r²SCAN+rVV10 gives the reaction [C5H9O2]* + Hf(NMe2)4 → NMe2* + [C5H9O2]Hf(NMe2)3* (Hf(NMe2)4 = tetrakis(dimethylamido)hafnium) at a full inhibitor layer of pivalic acid (bound by tBuCOOH → C5H9O2* + ½ H2; 3.4 per nm²), less one molecule per cell, on bare (111) face of copper (cell footprint 1.48 nm²) (remark: an unconfirmed saddle) a net Bader charge of the reacting Cu atom at the TS of 0.18 e, a net Bader charge of the reacting O atom at the TS of -1.32 e, a net Bader charge of the reacting Hf atom at the TS of 2.47 e and a net Bader charge of the reacting N atom at the TS of -1.15 e.